DFT results

Task: estimate the revPBE result for L12 PtNi3 (remark: doubtful: it includes the strain energy of another functional's geometry).
Answer: heat of formation -0.07 eV atom⁻¹

Task: estimate the DFT (LDA) result for Ge2STe [Pmc21].
Answer: theoretical energy gap 0.81 eV

Task: estimate the WC result for Ni2GeSi [Pmc21].
Answer: density of states within about 0.4 eV of the Fermi energy 0.286 states/eV per atom

Q: What does DFT (LDA) give for a nanosheet of Ga2SeS (2L, parallel, top-layer Se over bottom-layer S)?
A: The bilayer E_bind per unit area is 0.076 J/m2.